Simulation summary

formula & space group & case & functional & remark & result \\
\hline
AsBaFe2P & I4mm & -0.75% uniaxial strain parallel to [100] & PBEsol+DMFT & - & long-time d-shell moment in the paramagnet (maximum over sites) 0.325 Bohr magnetons; largest unscreened (instantaneous) d-shell local moment 1.762 Bohr magnetons; quasiparticle mass renormalisation 1.461 \\
CsCoS2 (cesium cobalt sulfide) & Immm & -3.6% uniaxial strain parallel to [001] & PBEsol+DMFT & - & long-time d-shell moment in the paramagnet (maximum over sites) 0.688 Bohr magnetons; largest unscreened (instantaneous) d-shell local moment 1.671 Bohr magnetons; quasiparticle mass renormalisation 1.651 \\
Cu2PtNi intermetallic & Pmmm & - & PBEsol+DMFT & - & long-time d-shell moment in the paramagnet (maximum over sites) 0.397 Bohr magnetons; largest unscreened (instantaneous) d-shell local moment 1.009 Bohr magnetons; quasiparticle mass renormalisation 1.744 \\
ordered Hf0.5Ti0.5Sn2 & I422 & - & PBEsol+DMFT & - & long-time d-shell moment in the paramagnet (maximum over sites) 0.255 Bohr magnetons; largest unscreened (instantaneous) d-shell local moment 1.663 Bohr magnetons; quasiparticle mass renormalisation 1.127 \\
MnRuPdAl intermetallic & F-43m & lattice parameters set to MnRuNiAl values & PBEsol+DMFT & - & long-time d-shell moment in the paramagnet (maximum over sites) 3.516 Bohr magnetons; largest unscreened (instantaneous) d-shell local moment 3.689 Bohr magnetons \\
VMo intermetallic & Cmmm & - & PBEsol+DMFT & - & long-time d-shell moment in the paramagnet (maximum over sites) 0.189 Bohr magnetons; largest unscreened (instantaneous) d-shell local moment 1.863 Bohr magnetons; quasiparticle mass renormalisation 1.210 \\
MoSeTe & R3m & - & PBEsol+DMFT & - & long-time d-shell moment in the paramagnet (maximum over sites) 0.028 Bohr magnetons; largest unscreened (instantaneous) d-shell local moment 1.780 Bohr magnetons \\
MoO6RbTe & P312 & - & PBEsol+DMFT & - & long-time d-shell moment in the paramagnet (maximum over sites) 0.380 Bohr magnetons; largest unscreened (instantaneous) d-shell local moment 1.593 Bohr magnetons; quasiparticle mass renormalisation 1.608 \\
YZrNb2Ge2 (yttrium zirconium niobium germanide) & P4mm & - & PBEsol+DMFT & - & long-time d-shell moment in the paramagnet (maximum over sites) 0.055 Bohr magnetons; largest unscreened (instantaneous) d-shell local moment 1.723 Bohr magnetons; quasiparticle mass renormalisation 1.050 \\
HfTaNbMo3 intermetallic & Cmm2 & lattice parameters set to TiTaNbMo3 values & PBEsol+DMFT & - & long-time d-shell moment in the paramagnet (maximum over sites) 0.096 Bohr magnetons; largest unscreened (instantaneous) d-shell local moment 1.754 Bohr magnetons; quasiparticle mass renormalisation 1.058 \\
Mn2FeHf3Sb6 (manganese iron hafnium antimonide) & P-31m & - & PBEsol+DMFT & - & long-time d-shell moment in the paramagnet (maximum over sites) 3.580 Bohr magnetons; largest unscreened (instantaneous) d-shell local moment 3.720 Bohr magnetons \\
CoMnCr4Se8 (cobalt manganese chromium selenide) & F-43m & - & PBEsol+DMFT & not the ground state & long-time d-shell moment in the paramagnet (maximum over sites) 4.727 Bohr magnetons; largest unscreened (instantaneous) d-shell local moment 4.758 Bohr magnetons \\
TiMnAu4 intermetallic & C2/m & - & PBEsol+DMFT & - & long-time d-shell moment in the paramagnet (maximum over sites) 3.909 Bohr magnetons; largest unscreened (instantaneous) d-shell local moment 3.993 Bohr magnetons \\
CoRh & Amm2 & - & PBEsol+DMFT & - & long-time d-shell moment in the paramagnet (maximum over sites) 0.841 Bohr magnetons; largest unscreened (instantaneous) d-shell local moment 1.683 Bohr magnetons; quasiparticle mass renormalisation 1.896 \\
NiPdIn4 & P4/mmm & - & PBEsol+DMFT & - & long-time d-shell moment in the paramagnet (maximum over sites) 0.047 Bohr magnetons; largest unscreened (instantaneous) d-shell local moment 0.948 Bohr magnetons; quasiparticle mass renormalisation 1.081 \\
D022 Al3Ti & I4/mmm & - & PBEsol+DMFT & - & long-time d-shell moment in the paramagnet (maximum over sites) 0.153 Bohr magnetons; largest unscreened (instantaneous) d-shell local moment 1.669 Bohr magnetons; quasiparticle mass renormalisation 1.136 \\
Fe5Ga intermetallic & Cmmm & - & PBEsol+DMFT & - & long-time d-shell moment in the paramagnet (maximum over sites) 2.230 Bohr magnetons; largest unscreened (instantaneous) d-shell local moment 2.566 Bohr magnetons \\
h-ZrRuP & P-62m & - & PBEsol+DMFT & - & long-time d-shell moment in the paramagnet (maximum over sites) 0.099 Bohr magnetons; largest unscreened (instantaneous) d-shell local moment 1.478 Bohr magnetons; quasiparticle mass renormalisation 1.084 \\
1T-Se2Ti & P-3m1 & +1.2% uniaxial strain parallel to [11-20] & PBEsol+DMFT & - & long-time d-shell moment in the paramagnet (maximum over sites) 0.059 Bohr magnetons; largest unscreened (instantaneous) d-shell local moment 1.468 Bohr magnetons; quasiparticle mass renormalisation 1.093 \\
Rb2CrBr4 (rubidium chromium bromide) & I4/mmm & - & PBEsol+DMFT & - & long-time d-shell moment in the paramagnet (maximum over sites) 3.970 Bohr magnetons; largest unscreened (instantaneous) d-shell local moment 4.038 Bohr magnetons \\
MoZn4 & Im-3m & - & PBEsol+DMFT & - & long-time d-shell moment in the paramagnet (maximum over sites) 1.507 Bohr magnetons; largest unscreened (instantaneous) d-shell local moment 2.156 Bohr magnetons \\
Cr3WSb8 (chromium tungsten antimonide) & P422 & biaxially strained by -3.6% in the (110) plane & PBEsol+DMFT & - & long-time d-shell moment in the paramagnet (maximum over sites) 3.553 Bohr magnetons; largest unscreened (instantaneous) d-shell local moment 3.792 Bohr magnetons \\
Mn2CoIn intermetallic & F-43m & biaxially strained by -1.5% in the (111) plane & PBEsol+DMFT & not the ground state & long-time d-shell moment in the paramagnet (maximum over sites) 3.539 Bohr magnetons; largest unscreened (instantaneous) d-shell local moment 3.700 Bohr magnetons \\
MoOBr2I2 & C2/m & - & PBEsol+DMFT & - & long-time d-shell moment in the paramagnet (maximum over sites) 0.170 Bohr magnetons; largest unscreened (instantaneous) d-shell local moment 1.724 Bohr magnetons; quasiparticle mass renormalisation 1.090 \\